{"formula": "cubic cesium tin trichloride", "xc": "r2SCAN+rVV10", "bulk modulus K [GPa]": 27}
{"formula": "TaMn2B4", "sg": "Immm", "case": "double counting: fixed, kelvin: 600", "xc": "r2SCAN+DMFT at 600 K with a fixed double counting", "magnetic-ion character at the poorer band edge in DMFT, set to 0 if gapless or if a wide band determines the gap [%]": 0.00}
{"formula": "BaCa2Br6", "sg": "P-31m", "xc": "r²SCAN", "volume [Å^3/atom]": 37.0}
{"formula": "Co7NiSi16", "sg": "Fm-3m", "xc": "r2SCAN+DMFT at 600 K with a fixed double counting, paramagnetic", "energy gap from paramagnetic DMFT [eV]": 0.0, "mass renormalisation factor within DMFT": 1.10, "largest persistent on-site moment along one axis in the paramagnetic DMFT solution [μ_B]": 0.00}